DFT results

formula  symmetry  method  remark  enthalpy of formation [eV per atom]
Ba7CaCd2  P1  optB88-vdW  doubtful: it includes the strain energy of another functional's geometry  -0.14